Within r2SCAN meta-GGA, the V_Si–C complex in Pd$_{2}$Si (P-62m, hexagonal) (energetically most favorable Si site, C adjacent to 6 Pd) is found to have a d$_{min}$(C-Pd) of 2.20 Å and a C–vacancy distance (vacancy on the nearest ideal Si site) of 0.71 Å.